Computed values

We ran r²SCAN+rVV10 on the reaction NH2* → NH* + H* (decomposition of an adsorbed fragment; the group's H moves to a surface Si atom that is bonded to its site) at the two atoms of one dimer (Si-NH2 and bare Si) on otherwise H-covered 3C-SiC(001)-2×1 (1.52 nm² cell) (remark: the reference surface relaxed to a lower form) and found that its d(H–Si) at the TS (bond formed) is 1.70 Å, its d(N–H) at the TS (bond cleaved) is 1.55 Å and its lower bound on the imaginary frequency of the transition state is 1339 cm^-1.